Ga$_{12}$Mg (001) (No. 204) (3.9 Å film) was studied in PBEsol (remark: doubtful), where its density of states within about 0.2 eV of the Fermi level equals 0.454 states/eV per atom. Sc2SbS (R3m) was studied in HSEsol, where its density of states within about 0.2 eV of the Fermi level equals 0.459 states/eV per atom and its mean Fermi velocity equals 4.246 10⁵ m/s. MgBi2 (C2/m) was studied in HSE06, where its density of states within about 0.2 eV of the Fermi level equals 0.347 states/eV per atom. Within r2SCAN, AgAl$_{4}$Cu (11$\bar{2}$0) (No. 156) (8.5 Å film) (remark: doubtful) is found to have a density of states within about 0.2 eV of the Fermi level of 0.300 states/eV per atom. Au$_{6}$Cu$_{3}$Ga$_{2}$ (100) (No. 2) (9.1 Å film) was studied in HSE06 (remark: doubtful), where its density of states within about 0.2 eV of the Fermi level equals 0.258 states/eV per atom. Al$_{2}$Fe$_{3}$ (No. 43) was studied in HISS, where its density of states within about 0.2 eV of the Fermi level equals 0.183 states/eV per atom, its spin polarisation near the Fermi level equals -47.41 % and its largest spin moment on one atom equals 2.773 μB. Within PBEsol, Co$_{3}$Ni$_{2}$Pd (101) (No. 123) (9.8 Å film) is found to have a density of states within about 0.2 eV of the Fermi level of 1.332 states/eV per atom, a spin polarisation near the Fermi level of -76.85 % and a largest spin moment on one atom of 1.945 μB. Au$_{3}$InSb$_{2}$ (No. 139) was studied in r2SCAN, where its density of states within about 0.2 eV of the Fermi level equals 0.389 states/eV per atom. Co$_{2}$FePt (No. 99) was studied in MVS, where its density of states within about 0.2 eV of the Fermi level equals 0.831 states/eV per atom, its mean Fermi velocity equals 3.342 10⁵ m/s, its spin polarisation near the Fermi level equals -68.65 % and its largest spin moment on one atom equals 3.087 μB. Within PBEsol, AuPdSi$_{2}$Sr (100) (No. 119) (4.3 Å film) (remark: doubtful) is found to have a density of states within about 0.2 eV of the Fermi level of 0.523 states/eV per atom. A freestanding sheet of F$_{4}$Nb (No. 139) (3 layers) was studied in rVV10 (remark: doubtful: the average over energy may be far from the value at the Fermi level itself, and can even change the other way), where its density of states within about 0.2 eV of the Fermi level equals 0.601 states/eV per atom. A (110) thin film of AlGd (about 8 Å thick, with In for the outermost Al) was studied in r2SCAN, where its density of states within about 0.2 eV of the Fermi level equals 0.542 states/eV per atom, its spin polarisation near the Fermi level equals 37.42 % and its largest spin moment on one atom equals 7.063 μB.